Calculated properties

[r²SCAN+U] spinel Cr₄FeLiO₈: bulk modulus = 173 GPa